We ran HSE06 on Ag2CdGeS2TeSe in P1 and found that its ΔH_f is -0.38 eV/atom.

When WRuCu2 in Cmcm is calculated with PET-MAD-S 1.6 (machine-learned potential), the ΔH_f is 0.20 eV/atom.

When Sc3CoAl4 in Im-3m is calculated with PBEsol, the ΔH_f is -0.26 eV/atom.

We ran HSE06 on Sc2ZnGeN4 in I-4 and found that its ΔH_f is -0.95 eV/atom.

We ran r2SCAN+D3(BJ) on MgCd2ZnSe4 in Cm and found that its ΔH_f is -0.92 eV/atom.

We ran r2SCAN+SOC on Y3CuZn2 in P4/mmm and found that its ΔH_f is -0.35 eV/atom.

When SnCdZn6Se8 in P-42m is calculated with PBEsol, the ΔH_f is -0.53 eV/atom.

We ran r2SCAN+D3(BJ)-ATM on KRbH2I4 in I422 and found that its ΔH_f is -1.05 eV/atom.

We ran rVV10 on CaZn4Se4Te in Imm2 (remark: doubtful: it includes the strain energy of another functional's geometry) and found that its ΔH_f is -0.80 eV/atom.

We ran PET-OMat-S (machine-learned potential) on RbCuS in P63/mmc and found that its ΔH_f is -0.66 eV/atom.

We ran PBEsol on Ti4PtPd in P4/mmm and found that its ΔH_f is -0.59 eV/atom.

We ran PET-MAD-S 1.6 (machine-learned potential) on Mg4LaGa3 in P4/mmm and found that its ΔH_f is -0.39 eV/atom.

When SrPd2In in R-3m is calculated with r²SCAN, the ΔH_f is -0.70 eV/atom.

We ran vdW-DF3-opt1 on Ag2ZnSnS3Se in Cm and found that its ΔH_f is -0.41 eV/atom.

We ran r2SCAN+rVV10 on Zn2Pb3Te5 in I-4m2 (remark: doubtful: it includes the strain energy of another functional's geometry) and found that its ΔH_f is -0.27 eV/atom.

We ran PBEsol on ZnInF6 in R-3 and found that its ΔH_f is -2.03 eV/atom.

We ran SOGGA on Mg2ZnBe3As3H3 in R3 and found that its ΔH_f is -0.09 eV/atom.

We ran PBEsol+D3(BJ) on Ag2CdSnS2Se2 in Fmm2 (remark: doubtful: it includes the strain energy of another functional's geometry) and found that its ΔH_f is -0.24 eV/atom.

When TiIrCu in Cmcm is calculated with LDA, the ΔH_f is -0.47 eV/atom.

We ran r2SCAN+rVV10 on TiIr7 in Fm-3m and found that its ΔH_f is -0.41 eV/atom.

We ran PBEsol+D3(BJ)+SOC on GaAlPSb in P2221 and found that its ΔH_f is -0.18 eV/atom.

We ran PBEsol on AlNiCu2 in Pmm2 and found that its ΔH_f is -0.26 eV/atom.

We ran r2SCAN+SOC on MgYZn4 in Immm and found that its ΔH_f is -0.26 eV/atom.

When Y2AlGaO4S2 in I4mm is calculated with BEEF-vdW, the ΔH_f is -2.61 eV/atom.